First-principles data

Task: estimate the HSE06-D3(BJ)//r2SCAN+rVV10 result for the reaction O-[C5H13O2Si]* + HfCp2Me2 → O-Hf(C5H5)2Me* + [C5H13O2Si]Me (HfCp2Me2 = bis(cyclopentadienyl)dimethylhafnium) at a full inhibitor layer of trimethoxy(propyl)silane (bound by Si(nPr)(OMe)3 + H* → SiC5H13O2* + CH4O; 2.8 per nm²) on a-SiO2 (4.1 OH/nm²) (1.45 nm² supercell) (remark: not checked against measurements; from a constrained structure, not a true saddle; one patch of a glass that a learned potential made; the slab has a lower form).
Answer: ΔETS (vs. separated reactants) 2.81 eV and activation energy from the adsorbed state 3.45 eV

Task: estimate the optB88-vdW//r2SCAN+rVV10 result for the reaction N-H* + MoCl5 → N-MoCl4* + HCl at a full inhibitor layer of acetylacetone (enol) (bound by Hacac + NH2* → C5H7O2* + NH3; 3.4 per nm²), less one molecule per cell, on a-Si3N4 with an areal density of 4.3 per nm² for NH2 and 4.3 per nm² for NH (1.16 nm² supercell) (remark: not checked against measurements; from a constrained structure, not a true saddle; its edge-sharing tetrahedra may be unusually reactive; one patch of a glass that a learned potential made; the slab has a lower form; the true top may be higher).
Answer: ΔETS (vs. separated reactants) 0.08 eV, activation energy from the adsorbed state 1.68 eV and inhibitor-induced shift in transition-state energy (inhibited minus uninhibited surface, each at its best site) 1.10 eV

Q: What does r2SCAN+rVV10 give for the reaction TiCl4 → TiCl3* + Cl* at a full inhibitor layer of aniline (bound by aniline → C6H6N* + ½ H2; 1.9 per nm²), less one molecule per cell, on bare Ru(0001) (1.57 nm² cell) (remark: not checked against measurements; from a constrained structure, not a true saddle; other bonds change too)?
A: The ΔETS (vs. separated reactants) is -3.49 eV and the inhibitor-induced shift in transition-state energy (inhibited minus uninhibited surface, each at its best site) is -0.16 eV.

Task: estimate the rev-vdW-DF2//r2SCAN+rVV10 result for the reaction O-H* + Hf(NMe2)4 → O-Hf(NMe2)3* + HNMe2 (Hf(NMe2)4 = tetrakis(dimethylamido)hafnium) at a full inhibitor layer of (dimethylamino)trimethylsilane (bound by SiMe3(NMe2) + H* → SiC3H9* + C2H7N; 2.5 per nm²), less one molecule per cell, on a-HfO2 (6.7 OH/nm²) (1.19 nm² supercell) (remark: not checked against measurements; from a constrained structure, not a true saddle; one patch of a glass that a learned potential made).
Answer: ΔETS (vs. separated reactants) -0.62 eV and inhibitor-induced shift in transition-state energy (inhibited minus uninhibited surface, each at its best site) 1.05 eV

Q: What does ωB97M-V//r2SCAN+rVV10 give for the reaction HexSH → C6H13S* + H* (by S-H scission; HexSH = hexanethiol) on a-Al2O3 (7.2 OH/nm²) (1.11 nm² supercell) (remark: r2SCAN+rVV10 missed its lab check on barriers; one patch of a glass that a learned potential made; the slab has a lower form)?
A: The ΔETS (vs. separated reactants) is -0.28 eV.

Q: What does rev-vdW-DF2//r2SCAN+rVV10 give for the reaction Zr(NMe2)4 → C8H23N4Zr* + H* (by C-H scission; Zr(NMe2)4 = tetrakis(dimethylamido)zirconium) at a full inhibitor layer of acetic acid (bound by AcOH → C2H3O2* + ½ H2; 7.4 per nm²), less one molecule per cell, on bare W(110) slab (1.48 nm² supercell) (remark: not checked against measurements; an unconfirmed saddle)?
A: The ΔETS (vs. separated reactants) is 1.70 eV, the activation energy from the adsorbed state is 2.16 eV and the inhibitor-induced shift in transition-state energy (inhibited minus uninhibited surface, each at its best site) is 4.91 eV.

Q: What does r2SCAN+rVV10 give for the reaction HfCp(NMe2)3 → C11H22HfN3* + H* (by C-H scission; HfCp(NMe2)3 = (cyclopentadienyl)tris(dimethylamido)hafnium) at a full inhibitor layer of diethyl sulfide (bound by Et2S → C4H9S* + ½ H2; 2.7 per nm²) on bare Cu(111) slab (1.48 nm² supercell) (remark: not checked against measurements; an unconfirmed saddle)?
A: The ΔETS (vs. separated reactants) is 0.69 eV, the activation energy from the adsorbed state is 1.43 eV and the inhibitor-induced shift in transition-state energy (inhibited minus uninhibited surface, each at its best site) is 1.34 eV.

Q: What does RPBE//r2SCAN+rVV10 give for the reaction BuCHCH2 → C6H11* + H* (by C-H scission, on the surface's metal atoms; BuCHCH2 = 1-hexene) on bare TiN(100) (1.16 nm² cell) (remark: r2SCAN+rVV10 missed its lab check on barriers)?
A: The ΔETS (vs. separated reactants) is 1.91 eV.

Q: What does rev-vdW-DF2//r2SCAN+rVV10 give for the reaction O-H* + Ru(tmm)(CO)3 → O-Ru(CO)3(tmm·H)* (Ru(tmm)(CO)3 = tricarbonyl(trimethylenemethane)ruthenium) at a full inhibitor layer of 3-hexyne (bound by hexyne + H* → C6H11*; 3.0 per nm²) on hydroxylated (-111) surface of monoclinic ZrO2, with 4.5 bridging OH groups per nm² (1.33 nm² supercell) (remark: not checked against measurements; a higher saddle may lie on the way)?
A: The ΔETS (vs. separated reactants) is 3.22 eV, the activation energy from the adsorbed state is 3.59 eV and the inhibitor-induced shift in transition-state energy (inhibited minus uninhibited surface, each at its best site) is 2.83 eV.

Q: What does r2SCAN on r2SCAN+rVV10 geometries give for the reaction P-O + HCl → P-Cl + H-O of one molecule with one P-O bond in P-doped silica glass (PSG, atomic P/Si = 1/8, Si32P4O74 supercell) (averaged over 3 representative bonds) (remark: barely checked against measurements; the glass is a bond-switching model; probably about 0.2 eV too low, to judge by coupled cluster on molecules; at some sites a higher saddle may lie on the way)?
A: The barrier height ΔE‡ relative to the infinitely separated molecule and glass is 2.48 eV and the energy barrier relative to the most stable pre-reaction complex at the bond is 2.67 eV.